First-principles data

## InCu<sub>2</sub>La<sub>2</sub> in P4/mbm, #127, DFT-r2SCAN optimised crystal structure
LAK results
average Fermi velocity: 4.09 ×10⁵ m/s

## NiBa<sub>2</sub>Si<sub>3</sub> in P-62m, #189, DFT-r2SCAN optimised crystal structure
HSE06 results
average Fermi velocity: 5.68 ×10⁵ m/s